optB88-vdW//rev-vdW-DF2 run on ALD surface step MoF5* + Al* → MoF4* + AlF* on Mo(110) with 14.3 nm⁻² of preadsorbed Al, supercell area of 1.12 nm² (remark: the same calculation in rev-vdW-DF2 missed its lab check on clean surfaces' barriers; the clean surface's value is doubtful) finished: change in transition-state energy from the clean surface, with both energies relative to the gas = 0.96 eV
r2SCAN+rVV10//rev-vdW-DF2 run on elementary step RuCl2(CO)3* → RuCl2(CO)2* + CO* on Ru(0001) at an Cl precoverage of 3.9 nm⁻², supercell area of 1.02 nm² (remark: the same calculation in rev-vdW-DF2 missed its lab check on clean surfaces' barriers; the saddle has no imaginary mode on a rigid slab; the layer rearranges into a higher form than its reference, and a lower one may exist) finished: change in transition-state energy from the clean surface, with both energies relative to the gas = 0.79 eV
RPBE//rev-vdW-DF2 run on reaction Co(Me-amd)2* → Co(CH3NC(CH3)NCH2)(Me-amd)* + H* on Co/Si-terminated CoSi(100) precovered with 2.6 N(CH3)2 per nm², 1.56 nm² cell, Me-amd: N,N'-dimethylacetamidinate (remark: the clean surface was searched harder than the layer; it binds differently on the clean surface) finished: change in transition-state energy from the clean surface, with both energies relative to the gas = 3.51 eV
rev-vdW-DF2 run on H elimination from AlH3(N(CH3)3)* on Ir(111) precovered by 6.8 Cl/nm², yielding AlH2(N(CH3)3)* + H*, supercell area of 1.03 nm² (remark: this method missed its lab check on clean surfaces' barriers; the saddle has no imaginary mode on a rigid slab; the clean surface's value is doubtful) finished: change in transition-state energy from the clean surface, with both energies relative to the gas = -0.21 eV